* amorphous InGaZnO4 of low density (5.24 g/cm³), O atom (bonded to 2 In, 1 Ga and 1 Zn; 3.39 Å from the defect) at an O vacancy holding one H (charge -1; as H on metal; the missing O was bonded to 1 In, 1 Ga and 1 Zn; nearest metals Zn at 1.6 Å, Ga at 2.1 Å, In at 2.7 Å, In at 3.6 Å and In at 3.7 Å): HSE06 on r2SCAN geometries (remark: such values missed their lab check; a learned potential made the glass; metals trap two of the electrons, and in HSE06 such forms are almost never as stable as charge +1; includes a lasting rearrangement of the glass) quadrupole coupling C_Q of ¹⁷O 2.33 MHz